[r2SCAN] BeSiSb2 in No. 122: lattice thermal conductivity along a at 300 K by the Boltzmann equation in r2SCAN = 82.67 W/(m K), lattice thermal conductivity along b at 300 K by the Boltzmann equation in r2SCAN = 82.67 W/(m K), lattice thermal conductivity along c at 300 K by the Boltzmann equation in r2SCAN = 77.19 W/(m K), free path beyond which half of the heat is carried at 300 K by the Boltzmann equation in r2SCAN = 312.2 nm, mean lattice thermal conductivity with one isotope of each element at 300 K by the Boltzmann equation in r2SCAN = 90.83 W/(m K), share of the heat-carrying phonons' scattering that is by four-phonon collisions in r2SCAN at 300 K = 18.41 %
[r2SCAN] ZnHfN2 in No. 156: lattice thermal conductivity along a at 300 K by the Boltzmann equation in r2SCAN = 9.46 W/(m K), lattice thermal conductivity along b at 300 K by the Boltzmann equation in r2SCAN = 9.46 W/(m K), lattice thermal conductivity along c at 300 K by the Boltzmann equation in r2SCAN = 6.99 W/(m K), free path beyond which half of the heat is carried at 300 K by the Boltzmann equation in r2SCAN = 32.6 nm, mean lattice thermal conductivity with one isotope of each element at 300 K by the Boltzmann equation in r2SCAN = 8.75 W/(m K), share of the heat-carrying phonons' scattering that is by four-phonon collisions in r2SCAN at 300 K = 9.07 %
[r2SCAN] YScO2(O2) in P21/m: lattice thermal conductivity along a at 300 K by the Boltzmann equation in r2SCAN = 10.90 W/(m K), lattice thermal conductivity along b at 300 K by the Boltzmann equation in r2SCAN = 13.34 W/(m K), lattice thermal conductivity along c at 300 K by the Boltzmann equation in r2SCAN = 10.88 W/(m K), free path beyond which half of the heat is carried at 300 K by the Boltzmann equation in r2SCAN = 37.6 nm, mean lattice thermal conductivity with one isotope of each element at 300 K by the Boltzmann equation in r2SCAN = 11.73 W/(m K), share of the heat-carrying phonons' scattering that is by four-phonon collisions at 300 K by the Boltzmann equation in r2SCAN = 3.0 %
[r2SCAN] olivine-type Ca2GeO4: lattice thermal conductivity along a at 300 K by the Boltzmann equation in r2SCAN = 5.31 W/(m K), lattice thermal conductivity along b at 300 K by the Boltzmann equation in r2SCAN = 7.89 W/(m K), lattice thermal conductivity along c at 300 K by the Boltzmann equation in r2SCAN = 8.08 W/(m K), free path beyond which half of the heat is carried at 300 K by the Boltzmann equation in r2SCAN = 50.1 nm, mean lattice thermal conductivity with one isotope of each element at 300 K by the Boltzmann equation in r2SCAN = 7.23 W/(m K), share of the heat-carrying phonons' scattering that is by four-phonon collisions at 300 K by the Boltzmann equation in r2SCAN = 3.2 % [lab value: Ca2GeO4 (cunyite, Pnma): thermal conductivity = 0.03 W/(cm K), or 3 W/(m K) (298 K, Cr4+-doped laser crystal)]
[r2SCAN] GaTaO4 in No. 30: lattice thermal conductivity along a at 300 K by the Boltzmann equation in r2SCAN = 7.45 W/(m K), lattice thermal conductivity along b at 300 K by the Boltzmann equation in r2SCAN = 7.59 W/(m K), lattice thermal conductivity along c at 300 K by the Boltzmann equation in r2SCAN = 5.05 W/(m K), mean lattice thermal conductivity with one isotope of each element at 300 K by the Boltzmann equation in r2SCAN = 6.72 W/(m K), share of the heat-carrying phonons' scattering that is by four-phonon collisions at 300 K by the Boltzmann equation in r2SCAN = 4.5 %, lattice thermal conductivity in its best direction at 300 K by the Boltzmann equation in r2SCAN = 7.59 W/(m K)
[r2SCAN] KMgBO3 in P213: lattice thermal conductivity along a at 300 K by the Boltzmann equation in r2SCAN = 2.43 W/(m K), lattice thermal conductivity along b at 300 K by the Boltzmann equation in r2SCAN = 2.43 W/(m K), lattice thermal conductivity along c at 300 K by the Boltzmann equation in r2SCAN = 2.43 W/(m K), free path beyond which half of the heat is carried at 300 K by the Boltzmann equation in r2SCAN = 14.5 nm, mean lattice thermal conductivity with one isotope of each element at 300 K by the Boltzmann equation in r2SCAN = 2.45 W/(m K), share of the heat-carrying phonons' scattering that is by four-phonon collisions at 300 K by the Boltzmann equation in r2SCAN = 11.5 %
[r2SCAN] Ba3Lu4O9 in No. 146: lattice thermal conductivity along a at 300 K by the Boltzmann equation in r2SCAN = 1.48 W/(m K), lattice thermal conductivity along b at 300 K by the Boltzmann equation in r2SCAN = 1.48 W/(m K), lattice thermal conductivity along c at 300 K by the Boltzmann equation in r2SCAN = 1.63 W/(m K), free path beyond which half of the heat is carried at 300 K by the Boltzmann equation in r2SCAN = 6.5 nm, mean lattice thermal conductivity with one isotope of each element at 300 K by the Boltzmann equation in r2SCAN = 1.53 W/(m K), share of the heat-carrying phonons' scattering that is by four-phonon collisions at 300 K by the Boltzmann equation in r2SCAN = 9.8 %
[r2SCAN] MgCuAs in No. 62: lattice thermal conductivity along a at 300 K by the Boltzmann equation in r2SCAN = 1.11 W/(m K), lattice thermal conductivity along b at 300 K by the Boltzmann equation in r2SCAN = 1.25 W/(m K), lattice thermal conductivity along c at 300 K by the Boltzmann equation in r2SCAN = 1.17 W/(m K), free path beyond which half of the heat is carried at 300 K by the Boltzmann equation in r2SCAN = 16.2 nm, mean lattice thermal conductivity with one isotope of each element at 300 K by the Boltzmann equation in r2SCAN = 1.18 W/(m K), share of the heat-carrying phonons' scattering that is by four-phonon collisions at 300 K by the Boltzmann equation in r2SCAN = 16.0 %